Simulation summary

DFT-r2SCAN gives MgNiIrAl [F-43m] a net magnetic moment μ of 0.00 μ_B/atom.
DFT-r2SCAN gives tetragonal B₄Ir₄Sr [P4₂/n] an absorptive part of the interband relative permittivity at 3 eV of 15 and an absorptive part of the interband relative permittivity at 5 eV of 8.8.
DFT-r2SCAN gives monoclinic Gd₂O₅Ti [P2₁/c] a d ln μ/d ln V of the magnetic moment μ of 0.02 and a B of 103 GPa.
DFT-r2SCAN predicts that orthorhombic F₇HfRbYb [Cmcm] has an interband transition threshold of 0.64 eV, a percentage of solar radiation absorbed by an opaque slab of 92 %, a visible light transmission (VLT) through a 10 nm film of 98 %, a spectral width of the hyperbolic regime of 0.17 eV and an average imaginary part of the interband relative permittivity (800–2500 nm) of 1.5.
DFT-r2SCAN predicts that tetragonal AuCu₂GeS₄ [I4̄2m] has an unscreened Drude ħω_p of 2.56 eV, a lowest principal unscreened plasma frequency of 2.36 eV, a position of the lowest plasmon resonance of 18.48 eV, a percentage of solar radiation absorbed by an opaque slab of 71 %, a visible light transmission (VLT) through a 10 nm film of 64 % and a spectral width of the hyperbolic regime of 0.00 eV.
r2SCAN+rVV10 gives Fr2AgAmBr6 [Fm-3m] a magnitude of CQ(Br) of 101 MHz and a highest NQR transition frequency for Br of 50.3 MHz.
r2SCAN+rVV10 shifted to the HSE06 gap gives K2Dy2PaS6 [C2/m] a long-wavelength limit of the optical refractive index n∞ of 2.13, a high-frequency dielectric constant of 4.52, a n at 589 nm of 2.43, a zero-frequency electronic birefringence Δn(0) of 0.188, a birefringence at 589 nm of 0.513 and an absorption threshold for vertical transitions at α = 1 μm⁻¹ of 1.98 eV.
r2SCAN+rVV10 predicts that orthorhombic Au₂BaS₄Si [I222] has a normalized first moment of the occupied S 3p projected density of states about the VBM of -3.81 eV.
DFT-r2SCAN gives WMn4Al3 [P4/mmm] a net magnetic moment μ of 0.00 μ_B/atom.
DFT-r2SCAN predicts that Zr2ON2 [P1] has a 4d-projected electron count per Zr site in the occupied bands of 1.9, a normalized first moment of the occupied Zr 4d projected density of states about the VBM of -3.09 eV, a 2p-projected electron count per O site in the occupied bands of 4.9, a normalized first moment of the occupied O 2p projected density of states about the VBM of -3.87 eV, a 2p-projected electron count per N site in the occupied bands of 4.2 and a normalized first moment of the occupied N 2p projected density of states about the VBM of -1.98 eV.
DFT-r2SCAN predicts that orthorhombic cesium triborate (CsB₃O₅) [P2₁2₁2₁] has a B–O nearest-neighbor distance of 1.35 Å and a Cs–O nearest-neighbor distance of 3.03 Å.
r2SCAN+U predicts that tetragonal NiO₆TaTi [P4₂nm] has a magnitude of CQ(Ti) of 21.8 MHz, a highest NQR transition frequency for Ti of 4.36 MHz, an electric field gradient Vzz at Ta of -26.0 ×10²¹ V/m², a quadrupole asymmetry parameter for tantalum of 0.34, a magnitude of CQ(Ta) of 1994 MHz and a highest NQR transition frequency for Ta of 422 MHz.